Computed values

Tl3ThF7 (Cmcm)
functional: r²SCAN + spin-orbit coupling
band gap E<sub>g</sub> including spin-orbit coupling (r2SCAN): 3.38 eV

orthorhombic Hg(OH)F (P2<sub>1</sub>2<sub>1</sub>2<sub>1</sub>)
functional: r²SCAN + spin-orbit coupling
band gap E<sub>g</sub> including spin-orbit coupling (r2SCAN): 1.62 eV